First-principles data

Within DFT-LDA, polar orthorhombic (Pca21) HfO2 with N on 3.12% of the anion sites and compensating vacancies on 1.56% of the O sites ((001) film at -2% biaxial strain, Hf32O61N2 cell, uniform polarization reversal with oxygen crossing the cation planes, through Pbcm) (remark: the same calculation in r2SCAN+rVV10 missed its lab check; real films switch at far lower fields) is found to have an intrinsic coercive field from the path's steepest slope (forward) of 23.3 MV/cm and an intrinsic coercive field from the path's steepest slope (backward) of 22.7 MV/cm. Pca2₁ Hf0.5Zr0.5O2 with 6.25% Mg on cation sites, compensated by vacancies on 3.12% of O sites ((001) film at +2% biaxial strain, one quasi-random Hf15Zr15Mg2O62 cell, uniform polarization reversal with the polar and spacer layers swapping roles) was studied in DFT (PBEsol) (remark: the same calculation in r2SCAN+rVV10 missed its lab check; real films switch at far lower fields), where its intrinsic coercive field from the path's steepest slope (forward) equals 25.8 MV/cm and its intrinsic coercive field from the path's steepest slope (backward) equals 22.3 MV/cm. Within r2SCAN+rVV10, Pca2₁ HfO2 with 6.25% In on cation sites, compensated by vacancies on 1.56% of O sites ((111) film at -2% biaxial strain, one quasi-random Hf30In2O63 cell, uniform polarization reversal with oxygen crossing the cation planes, through Pbcm) (remark: this method missed its lab check; real films switch at far lower fields) is found to have an intrinsic coercive field from the path's steepest slope (forward) of 21.5 MV/cm and an intrinsic coercive field from the path's steepest slope (backward) of 18.6 MV/cm. O-doped wurtzite Al0.75Sc0.25N with O on 6.25% of anion sites and charge-compensating vacancies on 2.08% of cation sites ((0001) film at 0% biaxial strain, one quasi-random Al35Sc12N45O3 cell, uniform polarization reversal through the layered hexagonal structure) was studied in DFT (PBEsol) (remark: the same calculation in r2SCAN+rVV10 missed its lab check; real films switch at far lower fields), where its intrinsic coercive field from the path's steepest slope (forward) equals 24.5 MV/cm and its intrinsic coercive field from the path's steepest slope (backward) equals 23.4 MV/cm. Pca2₁ Hf0.75Zr0.25O2 with 6.25% Gd on cation sites, compensated by vacancies on 1.56% of O sites (stress-free, one quasi-random Hf23Zr7Gd2O63 cell, uniform polarization reversal with the polar and spacer layers swapping roles) was studied in r2SCAN+rVV10 (remark: this method missed its lab check; real films switch at far lower fields), where its intrinsic coercive field from the path's steepest slope (forward) equals 12.2 MV/cm and its intrinsic coercive field from the path's steepest slope (backward) equals 9.3 MV/cm. Within DFT (PBEsol), polar orthorhombic (Pca21) HfO2 with Sr on 6.25% of the cation sites and Ta on 12.5% of the cation sites (stress-free, one quasi-random Hf26Ta4Sr2O64 cell, uniform polarization reversal with the polar and spacer layers swapping roles) (remark: the same calculation in r2SCAN+rVV10 missed its lab check; real films switch at far lower fields) is found to have an intrinsic coercive field from the path's steepest slope (forward) of 9.4 MV/cm and an intrinsic coercive field from the path's steepest slope (backward) of 9.5 MV/cm. Within DFT (PBEsol), Pca2₁ ZrO2 with 12.5% Sc on cation sites, compensated by vacancies on 3.12% of O sites ((111) film at 0% biaxial strain, one quasi-random Zr28Sc4O62 cell, uniform polarization reversal through the tetragonal structure) (remark: the same calculation in r2SCAN+rVV10 missed its lab check; the polar phase is strongly distorted; real films switch at far lower fields) is found to have an intrinsic coercive field from the path's steepest slope (forward) of 5.4 MV/cm and an intrinsic coercive field from the path's steepest slope (backward) of 4.9 MV/cm. Within DFT-LDA, polar orthorhombic (Pca21) HfO2 with Sr on 6.25% of the cation sites and W on 6.25% of the cation sites (stress-free, one quasi-random Hf28Sr2W2O64 cell, uniform polarization reversal through the tetragonal structure) (remark: the same calculation in r2SCAN+rVV10 missed its lab check; real films switch at far lower fields) is found to have an intrinsic coercive field from the path's steepest slope (forward) of 10.4 MV/cm and an intrinsic coercive field from the path's steepest slope (backward) of 13.3 MV/cm. Within r2SCAN+rVV10, orthorhombic Pca2₁ ZrO2 ((011) film at -3% biaxial strain, uniform polarization reversal through the tetragonal structure) (remark: this method missed its lab check; real films switch at far lower fields) is found to have an intrinsic coercive field from the path's steepest slope (forward) of 9.4 MV/cm and an intrinsic coercive field from the path's steepest slope (backward) of 9.1 MV/cm. Pca2₁ HfO2 with 6.25% Gd on cation sites, compensated by vacancies on 1.56% of O sites ((001) film at +3% biaxial strain, one quasi-random Hf30Gd2O63 cell, uniform polarization reversal with oxygen crossing the cation planes, through Pbcm) was studied in r2SCAN+rVV10 (remark: this method missed its lab check; real films switch at far lower fields), where its intrinsic coercive field from the path's steepest slope (forward) equals 16.9 MV/cm and its intrinsic coercive field from the path's steepest slope (backward) equals 16.3 MV/cm. Within DFT-LDA, polar orthorhombic (Pca21) HfO2 with Mg on 6.25% of the cation sites and Mo on 6.25% of the cation sites (stress-free, one quasi-random Hf28Mg2Mo2O64 cell, uniform polarization reversal through the tetragonal structure) (remark: the same calculation in r2SCAN+rVV10 missed its lab check; the tetragonal structure is distorted; real films switch at far lower fields) is found to have an intrinsic coercive field from the path's steepest slope (forward) of 15.7 MV/cm and an intrinsic coercive field from the path's steepest slope (backward) of 16.1 MV/cm. Li-Hf co-doped wurtzite GaN with 4.17% Li and 8.33% Hf on the cation sites (stress-free, one quasi-random Ga42Hf4Li2N48 cell, uniform polarization reversal through the layered hexagonal structure) was studied in r2SCAN+rVV10 (remark: this method missed its lab check; real films switch at far lower fields), where its intrinsic coercive field from the path's steepest slope (forward) equals 32.3 MV/cm and its intrinsic coercive field from the path's steepest slope (backward) equals 30.7 MV/cm. Within r2SCAN meta-GGA, Pca2₁ HfO2 with 6.25% Ca on cation sites, compensated by vacancies on 3.12% of O sites ((111) film at 0% biaxial strain, one quasi-random Hf30Ca2O62 cell, uniform polarization reversal through the tetragonal structure) (remark: the same calculation in r2SCAN+rVV10 missed its lab check; the tetragonal structure is distorted; real films switch at far lower fields) is found to have an intrinsic coercive field from the path's steepest slope (forward) of 16.3 MV/cm and an intrinsic coercive field from the path's steepest slope (backward) of 10.2 MV/cm. polar orthorhombic (Pca21) HfO2 with La on 12.5% of the cation sites and compensating vacancies on 3.12% of the O sites, with the dopants filling adjacent cation planes in turn, normal to the polar phase's a axis (stress-free, Hf28La4O62 cell, uniform polarization reversal with oxygen crossing the cation planes, through Pbcm) was studied in r2SCAN+rVV10 (remark: this method missed its lab check; includes an atom's hop to another site; real films switch at far lower fields), where its intrinsic coercive field from the path's steepest slope (forward) equals 19.0 MV/cm and its intrinsic coercive field from the path's steepest slope (backward) equals 19.1 MV/cm. Within DFT (PBEsol), polar Pca2₁ HfO2 with cation-site fractions of 6.25% Sr and 12.5% Nb (stress-free, one quasi-random Hf26Nb4Sr2O64 cell, uniform polarization reversal with oxygen crossing the cation planes, through Pbcm) (remark: the same calculation in r2SCAN+rVV10 missed its lab check; real films switch at far lower fields) is found to have an intrinsic coercive field from the path's steepest slope (forward) of 15.5 MV/cm and an intrinsic coercive field from the path's steepest slope (backward) of 17.1 MV/cm. Pca2₁ Hf0.25Zr0.75O2 with 6.25% Sc on cation sites, compensated by vacancies on 1.56% of O sites (stress-free, one quasi-random Zr23Hf7Sc2O63 cell, uniform polarization reversal through the tetragonal structure) was studied in DFT-LDA (remark: the same calculation in r2SCAN+rVV10 missed its lab check; real films switch at far lower fields), where its intrinsic coercive field from the path's steepest slope (forward) equals 9.2 MV/cm and its intrinsic coercive field from the path's steepest slope (backward) equals 8.7 MV/cm. Within r2SCAN+rVV10, polar Pca2₁ Hf0.5Zr0.5O2 with cation-site fractions of 6.25% Mg and 12.5% Ta (stress-free, one quasi-random Hf13Zr13Ta4Mg2O64 cell, uniform polarization reversal with oxygen crossing the cation planes, through Pbcm) (remark: this method missed its lab check; real films switch at far lower fields) is found to have an intrinsic coercive field from the path's steepest slope (forward) of 15.8 MV/cm and an intrinsic coercive field from the path's steepest slope (backward) of 17.1 MV/cm. Within r2SCAN+rVV10, polar Pca2₁ ZrO2 with cation-site Sc and anion-site Cl fractions of 3.12% and 1.56% respectively (stress-free, one quasi-random Zr31ScO63Cl cell, uniform polarization reversal with the polar and spacer layers swapping roles) (remark: this method missed its lab check; another path to the same state is lower; real films switch at far lower fields) is found to have an intrinsic coercive field from the path's steepest slope (forward) of 13.5 MV/cm and an intrinsic coercive field from the path's steepest slope (backward) of 10.9 MV/cm. Within r2SCAN+rVV10, wurtzite Al0.75Sc0.25N co-doped with Ti on 8.33% of cation sites and C on 8.33% of anion sites (stress-free, one quasi-random Al32Sc12Ti4C4N44 cell, uniform polarization reversal through the layered hexagonal structure) (remark: this method missed its lab check; real films switch at far lower fields) is found to have an intrinsic coercive field from the path's steepest slope (forward) of 13.1 MV/cm and an intrinsic coercive field from the path's steepest slope (backward) of 9.7 MV/cm. Mg-doped polar orthorhombic (Pca2_1) HfO2 with Mg on 3.12% of cation sites, compensating vacancies on 1.56% and uncompensated vacancies on 1.56% of the O sites (stress-free, one quasi-random Hf31MgO62 cell, uniform polarization reversal through the tetragonal structure) was studied in r2SCAN+rVV10 (remark: this method missed its lab check; real films switch at far lower fields), where its intrinsic coercive field from the path's steepest slope (forward) equals 17.1 MV/cm and its intrinsic coercive field from the path's steepest slope (backward) equals 14.5 MV/cm. Pca2₁ HfO2 with 6.25% Sc on cation sites, compensated by vacancies on 1.56% of O sites ((111) film at +3% biaxial strain, one quasi-random Hf30Sc2O63 cell, uniform polarization reversal with oxygen crossing the cation planes, through Pbcm) was studied in DFT-LDA (remark: the same calculation in r2SCAN+rVV10 missed its lab check; real films switch at far lower fields), where its intrinsic coercive field from the path's steepest slope (forward) equals 20.7 MV/cm and its intrinsic coercive field from the path's steepest slope (backward) equals 20.9 MV/cm. polar orthorhombic (Pca21) Hf0.5Zr0.5O2 with Ti on 12.5% of the cation sites ((111) film at -2% biaxial strain, one quasi-random Hf14Zr14Ti4O64 cell, uniform polarization reversal through the tetragonal structure) was studied in DFT (PBEsol) (remark: the same calculation in r2SCAN+rVV10 missed its lab check; the tetragonal structure is distorted; real films switch at far lower fields), where its intrinsic coercive field from the path's steepest slope (forward) equals 9.4 MV/cm and its intrinsic coercive field from the path's steepest slope (backward) equals 9.4 MV/cm. Within DFT (PBEsol), wurtzite GaN with Nd on 25% of the cation sites (stress-free, one quasi-random Ga36Nd12N48 cell, uniform polarization reversal through the layered hexagonal structure) (remark: the same calculation in r2SCAN+rVV10 missed its lab check; real films switch at far lower fields) is found to have an intrinsic coercive field from the path's steepest slope (forward) of 27.8 MV/cm and an intrinsic coercive field from the path's steepest slope (backward) of 26.3 MV/cm. Within r2SCAN+rVV10, wurtzite AlN with Mg on 16.7% of the cation sites and Hf on 16.7% of the cation sites ((0001) film at -3% biaxial strain, one quasi-random Al32Mg8Hf8N48 cell, uniform polarization reversal through the layered hexagonal structure) (remark: this method missed its lab check; real films switch at far lower fields) is found to have an intrinsic coercive field from the path's steepest slope (forward) of 38.1 MV/cm and an intrinsic coercive field from the path's steepest slope (backward) of 37.7 MV/cm.